At the r2SCAN meta-GGA level, amorphous Co–Fe–Nb–B alloy (56 at.% Co, 22 at.% Fe, 17 at.% Nb and 5 at.% B) (remark: a learned potential made the glass) shows a cv (harmonic, 500 K) of 0.391 J g⁻¹ K⁻¹ and a cv (harmonic, 600 K) of 0.395 J g⁻¹ K⁻¹. At the a learned potential level, a-Sr-Si-O-N (cation ratio Sr:Si = 51:49, N/(N+O) = 0.24) shows a density (d) of 3.731 g cm⁻³, an atomic number density ρ0 of 66.193 atoms/nm³ and an average cation coordination of 5.464. At the r2SCAN with HSE06's shift level, amorphous Si68P26Y6 oxide (remark: a learned potential made the glass) shows a calculated optical band gap Eg from the Tauc plot of 7.130 eV and a refractive index at 633 nm of 1.506. According to r2SCAN+rVV10, amorphous Si74La26 oxide (remark: a learned potential made the glass) has a mass per unit volume of 3.453 g cm⁻³, a Young's modulus (Y) of 67.353 GPa, an average cation CN of 4.714, a bond length (mean) of 1.956 Å and a formation energy of -3.183 eV/atom. At the r2SCAN+rVV10 level, a-TiNbOx (Ti:Nb = 61:39) (remark: a learned potential made the glass; this method failed its lab check; its conductivities tend to be low) shows a harmonic (Allen-Feldman) thermal conductivity at 600 K of 1.18 W m⁻¹ K⁻¹. According to r2SCAN+rVV10, a-NbLaOx (Nb:La = 62:38) (remark: a learned potential made the glass) has an optical relative permittivity ε_opt of 4.42 and a static permittivity εs of 23.0. According to r2SCAN meta-GGA, amorphous silicon zirconium oxide (Si₀.₈₇Zr₀.₁₃O₂) (remark: a learned potential made the glass) has an ε(0) of 4.670. According to r2SCAN+rVV10, a-Si-La-O-N (cation ratio Si:La = 76:24, N/(N+O) = 0.66) (remark: a learned potential made the glass) has a mass per unit volume of 3.995 g cm⁻³, a Young's modulus (Y) of 140.560 GPa, an average cation CN of 4.695, a bond length (mean) of 2.026 Å and a formation energy of -1.891 eV/atom. According to r2SCAN meta-GGA, a-AlSiYOx (Al:Si:Y = 72:18:10) (remark: a learned potential made the glass) has an ε(0) of 8.946. At the r2SCAN meta-GGA level, amorphous Co–Fe–B alloy (59 at.% Co, 11 at.% Fe and 30 at.% B) (remark: a learned potential made the glass; this method failed its lab check) shows a phonon contribution to the thermal conductivity at 300 K of 0.95 W m⁻¹ K⁻¹. According to r2SCAN+rVV10, a-Al-Y-B-O-N (cation ratio Al:Y:B = 74:16:10, N/(N+O) = 0.49) (remark: a learned potential made the glass) has a mean Born effective charge (BEC) on aluminum atoms of 2.62 e, a mean Born effective charge (BEC) on boron atoms of 1.75 e, a mean Born effective charge (BEC) on nitrogen atoms of -2.38 e, a mean Born effective charge (BEC) on oxygen atoms of -2.11 e and a mean Born effective charge (BEC) on yttrium atoms of 3.60 e. According to r2SCAN with HSE06's shift, a-As–Se–S (44 at.% As, 27 at.% Se and 29 at.% S) (remark: a learned potential made the glass) has a refractive index at 1550 nm of 2.662.